Simulation summary

Ru cluster (n = 6) deposited on α-cristobalite SiO₂(101) with 4.9 Q³ (single) silanols per nm², unreacted with the surface; HSE06+D3(BJ)//r2SCAN+rVV10 (remark: the same calculation in r2SCAN+rVV10 missed its lab check; may include a change of the surface itself; rests on an intact structure that is metastable against reacting with the surface; the program warned about an electronic state; the flat form isn't level); energy of the heaped or upright form less the flat-lying form: -3.29 eV
MoF₆* + H* → MoF₅* + HF* on Si-terminated tetragonal MoSi₂(112); optB88-vdW//rev-vdW-DF2 (remark: this method puts whole depositions too far uphill); reaction energy (each species adsorbed separately): 0.91 eV
InGaZnO₄ in a low-density amorphous state at 4.75 g/cm³, O atom (bonded to 2 In and 1 Zn; 3.81 Å from the defect) at an O vacancy holding one H (charge -1; as H on metal; the missing O was bonded to 2 In and 1 Zn; nearest metals Zn at 1.8 Å, In at 2.3 Å, In at 2.3 Å, Ga at 3.2 Å and Ga at 3.7 Å); LAK on r2SCAN geometries (remark: such values missed their lab check; a learned potential made the glass; metals trap two of the electrons, and in HSE06 such forms are almost never as stable as charge +1); quadrupole coupling C_Q of ¹⁷O: 3.72 MHz
a single Sb adatom on bare α-Al2O3(0001), unreacted with the surface; rev-vdW-DF2 (remark: the same calculation in r2SCAN+rVV10 missed its lab check); binding energy against the free atom (positive if bound): 1.23 eV
monoclinic HfO2 [P21/c], P on Hf's site, charge +1; r²SCAN; Bader charge of O (one atom 3.4 Å from the defect's centre): -1.29 e; Bader charge of Hf (mean over 3 atoms 3.5 Å from the defect's centre): 2.65 e; Bader charge of O (mean over 2 atoms 3.5 Å from the defect's centre): -1.29 e; Bader charge of Hf (one atom 4.0 Å from the defect's centre): 2.61 e
single Ru adatom on the Ru_0.75Zn_0.25 surface alloy on Ru(0001) (alloyed in the top layer only); PBEsol (remark: the added element's arrangement is assumed); distance to the nearest Ru atom (at its lowest site): 2.35 Å; height above the clean surface's outermost atom (at its lowest site): 1.38 Å; Bader charge (at its lowest site): -0.07 e; magnitude of its Hirshfeld spin moment (at its lowest site): 0.00 μB
third transition state in the aqueous cleavage of the Si-O bond of SiF3-OB(OH)2 (a cluster model of borosilicate glass) by F⁻, 3 further explicit waters, etchant at 1 mol/L, associative path; at this point: 3 H transfers; B3LYP-D4/C-PCM; Si-O distance (bond to the leaving group): 1.824 Å; magnitude of the imaginary frequency: 598 cm-1
AlN, layered hexagonal, buckling suppressed by constraint, B dopant on 4.17% of cation sites, -2% biaxial strain relative to the wurtzite phase's (0001) plane, one Al₄₆B₂N₄₈ SQS cell; r2SCAN+rVV10; effective coordination number of Al: 3.3; mean bond length of Al: 1.774 Å; effective coordination number of B: 3.0; mean bond length of B: 1.462 Å; effective coordination number of N: 3.1; mean bond length of N: 1.744 Å